Calculated properties

| formula | system | method | remark | result |
|---|---|---|---|---|
| Sn in place of Ge or Si at the interface of CoSi2(001) on Si0.5Ge0.5(001) | 1.62×10¹⁴ per cm² | hybrid DFT (HSE06) | an idealized interface; the same calculation in r2SCAN failed its lab check | shift of the electron barrier (doped less clean) 0.00 eV |
| ZrNi₂Ga/ZnO(000-1) interface | - | r2SCAN with HSE06 band edges | this method failed its lab check | electron barrier -0.12 eV; hole barrier 2.62 eV |
| hexagonal BN(0001)/CaNb₂O₄(011) stack | - | r2SCAN+rVV10 with HSE06 band edges | - | valence offset (film less substrate) -3.38 eV; conduction offset (film less substrate) 0.05 eV |
| InGaN₂(100) [wurtzite (11-20)]/t-ZrO₂(001) | - | r2SCAN+rVV10 | - | work of separation 1.61 J/m²; shortest distance across 1.88 Å; interface dipole -0.23 eV |
| BiO₂(100)/CuBSe₂(101) stack | - | r2SCAN+rVV10 with HSE06 band edges | - | valence offset (film less substrate) -1.01 eV; conduction offset (film less substrate) -1.04 eV |
| Er₃Si₅/Si(111) interface, with O segregated at the interface | - | DFT (r2SCAN) | - | interface energy -1.36 J/m² |
| Ge₀.₃₇₅Si₀.₆₂₅/Ge (substrate: Ge(110)) | - | HSE06 + spin-orbit coupling | - | electron barrier from the first layer into the second 0.226 eV; hole barrier from the first layer into the second -0.377 eV; calculated first layer's gap 0.867 eV; calculated second layer's gap 0.716 eV |
| W substituting for Ni at the NiSi₂(110)/Si(110) interface | areal density 1.59 × 10¹⁴ cm⁻² | hybrid DFT (HSE06) | another sort of site lies lower; a nearly equal site gives another shift; an idealized interface; the same calculation in r2SCAN failed its lab check | segregation energy (from the interior of NiSi2) 0.32 eV; shift of the electron barrier (doped less clean) -0.02 eV |